DFT results

reaction 2 MoOCl4(g) + 7/2 SiH3N(CH3)2(g) → MoSi2(s) + MoO2Cl2(g) + 3/2 SiCl4(g) + 7/2 CH3NCH2(g) + 7 H2(g)
functional: optB88-vdW//rev-vdW-DF2
remark: this method missed its lab check, putting depositions too far uphill
electronic reaction energy: 0.35 eV
reaction free energy with each gas at 1 bar (200 °C): -4.70 eV
reaction free energy with each gas at 1 bar (300 °C): -5.58 eV
reaction free energy with each gas at 1 bar (400 °C): -6.47 eV

the reaction Ru(EtCp)2(g) + 37/2 O2(g) → Ru(s) + 14 CO2(g) + 9 H2O(g)
functional: RPBE//rev-vdW-DF2
remark: this method missed its lab check, putting depositions too far uphill
electronic reaction energy: -75.08 eV
reaction free energy with each gas at 1 bar (200 °C): -76.73 eV
reaction free energy with each gas at 1 bar (300 °C): -77.16 eV
reaction free energy with each gas at 1 bar (400 °C): -77.61 eV